According to r²SCAN+rVV10, iPrOH adsorbed on TiN(111), with a full layer of O in the places of the next N (coverage 1.08 per nm², intact) (remark: not checked against measurements; an idealized termination; a bond of the surface opens) has an electronic adsorption energy ΔE_ads, exothermic negative of -0.65 eV.
According to optB88-vdW//rev-vdW-DF2, CCCC(ads) → 2 C2(ads) on CoAl(110) with Al/Co termination (remark: the same calculation in rev-vdW-DF2 missed its lab check) has an activation energy (Ea) relative to the adsorbed reactant state of 1.47 eV.
At the r²SCAN on r²SCAN+rVV10 geometries level, a surface Si atom (bonded to 3 Co and 2 Si, and to Cl and Ti of the adsorbate; 0.1 Å below the adsorbate-free surface's top heavy atom) beside reacted TiCl4 (split into Cl3Ti (on Co and Si) and Cl (on Co and Si)) on (111)-oriented CoSi₂ with a bare surface ending in the atomic planes Si, Co, Si (adsorption density 0.91 nm⁻²) (remark: other products may be lower) shows a ground-state q_Bader(Si) of 0.77 e and a Bader charge of Si with the core hole (hole charge included) of -0.16 e.
According to CCSD(T)//ωB97X-D3(BJ), the gas-phase dissociative ionization e⁻ + MoF(NH2) → Mo(NH2) + F⁺ + 2 e⁻ (remark: not checked against measurements; a structure keeps a stray imaginary mode) has a thermochemical reaction threshold ΔE(0 K) of 22.95 eV.
At the B2GP-PLYP-D3(BJ)//ωB97X-D3(BJ) level, the gas-phase dissociation IrF(CO)3 → Ir(CO)3 + F (remark: not checked against measurements) shows a BDE(0 K) of 4.64 eV.
At the RPBE + Boltzmann transport level, cubic LiPt₇ (#225) (remark: the same calculation in r2SCAN missed its lab check) shows an electron mean free path at 295 K, ρλ/ρph of 4.67 nm and a current-weighted electron mean free path at 295 K of 5.69 nm.
According to r²SCAN + spin-orbit coupling + Boltzmann transport with a constant mean free path, tetragonal BaCd₄Pt₂ (#136) (DFT-r2SCAN optimised crystal structure) (remark: the same calculation in r2SCAN missed its lab check) has an apparent Hall density at T = 295 K based on the magnitude of the average RH of 8.46 ×10²² cm⁻³ and a Hall-effect mobility at 295 K per nm of carrier mean free path of 0.390 cm² V⁻¹ s⁻¹.
According to DFT-HSE06, Cl on O's site in cubic Y2O3 (Ia-3) has a nearest-neighbour Cl–Y distance, charge state +1 of 2.52 Å, a Cl dopant offset from the lattice site at q = +1 of 0.34 Å, a nearest-neighbour Cl–Y distance, charge state 0 of 2.53 Å, a Cl dopant offset from the lattice site at q = 0 of 0.35 Å, a nearest-neighbour Cl–Y distance, charge state -1 of 2.53 Å and a Cl dopant offset from the lattice site at q = -1 of 0.34 Å.
At the B3LYP-D4/C-PCM level, the second transition state for cleavage of the Si-N bond in the silicon nitride cluster model SiF₃-NHSiH₃ by aqueous H₂PO₄⁻ (3 further explicit waters, etchant at 1 mol/L, associative path; at this point: 2 H transfers) shows a d(Si–N) for the bond to the leaving group of 1.791 Å and an abs(ν_imag) of 970 1/cm.
According to unimolecular rate theory on r²SCAN-D4//PBE0-D3(BJ), gaseous RhF3 (10 Pa partial pressure, N₂ buffer gas at 100 Pa) (remark: the same calculation in ωB97M-V missed its lab check on main-group rates; the program warned about an electronic state) has an upper-limit log10 k_tot (k_tot in s⁻¹), single-step unimolecular dissociation, all channels, 100 °C of -28.3, an upper-limit log10 k_tot (k_tot in s⁻¹), single-step unimolecular dissociation, all channels, 200 °C of -19.8, an upper-limit log10 k_tot (k_tot in s⁻¹), single-step unimolecular dissociation, all channels, 300 °C of -14.3 and an upper-limit log10 k_tot (k_tot in s⁻¹), single-step unimolecular dissociation, all channels, 400 °C of -10.5.
At the PBE0-D3(BJ) level, gaseous YCl2(SMe) shows a dipole moment μ of 1.76 D, a HOMO energy, E_HOMO of -7.25 eV, a computed E_LUMO − E_HOMO of 4.74 eV, a zero-point vibrational energy of 106.5 kJ mol⁻¹, a S°(298 K) of 403 J/(mol K) and a harmonic vibrational frequency of the most intense IR band of 376 1/cm.
According to a collision-limit estimate on r²SCAN-D4//PBE0-D3(BJ), the gas-phase reaction As(NiPr2)3 → As(NiPr2)2 + NiPr2 (remark: not checked against measurements) has a log10 of an upper bound on the high-pressure rate constant in s⁻¹ at 200 °C of 4.1, a log10 of an upper bound on the high-pressure rate constant in s⁻¹ at 300 °C of 7.2 and a log10 of an upper bound on the high-pressure rate constant in s⁻¹ at 400 °C of 9.4.
At the transition-state theory on r²SCAN+rVV10 level, the reaction Ru(C6H6)(chd·H)* + H2 → RuH(C6H6)(chd·H)* + H* (with that H on an atom that held the fragment, and then RuC12H16 leaves to the gas) on amorphous SiO2 with 4.1 OH per nm², carrying the product of O-H* + Ru(C6H6)(chd) → O-Ru(C6H6)(chd·H)* (1.45 nm² cell, gas at 10 Pa) (remark: not checked against measurements; one patch of a glass that a learned potential made; the precursor's own reaction is doubtful; the reference surface relaxed to a lower form; the slab has a lower form; with estimated vibrations) shows an Ea for desorption of the gaseous product (Arrhenius, 250 °C) of 1.27 eV, a log10 of the attempt frequency for desorption of the volatile product in s⁻¹ at 250 °C of 19.1 and a log10[k_des(product) (s⁻¹)] at 250 °C of 6.9.
According to ωB97M-V//ωB97X-D3(BJ), SiH₂I⁻(g) → SiHI⁻(g) + H(g) (remark: not checked against measurements) has a 0 K dissociation energy of 3.25 eV.
According to a mean-field microkinetic model on RPBE//rev-vdW-DF2 (worse than guessing on published processes), thermal ALD of Mo on Mo(110) using Cp2MoH2 followed by H₂O₂ (doses: 10 Pa for 2 s then 100 Pa for 10 s, with 5 s purges) (remark: this model missed its lab check; the model has no sink for the precursor's carbon, so any that stays limits growth; saturation is unsure, as dense layers rebuild the surface) has a minimum temperature of the ALD window, scanned from 50 to 400 °C of 300 °C.
At the ωB97M-V/C-PCM//B3LYP-D4 level, the cleavage of the Mo–O bond by aqueous HF₂⁻ in the MoO₂(OH)-OMoO₂OH cluster model of MoO₃ (microsolvated by 3 extra waters, 1 mol/L etchant, metal binds the entering ligand first) (remark: this method missed its lab check; rough, as its top isn't a saddle; the metal has fewer neighbors than in many solids, so may react far more easily than its film; the metal may hold too few waters; ωB97M-V's barriers on metals are below measured ones; forms with a further bridge, which can be much lower, were left out) shows an effective activation Gibbs energy at 25 °C (maximum rise above the lowest preceding minimum, reactants included) of 57.3 kJ mol⁻¹ and a log10 of the Eyring rate constant per bond (s⁻¹) at 25 °C and 1 M etchant of 2.8.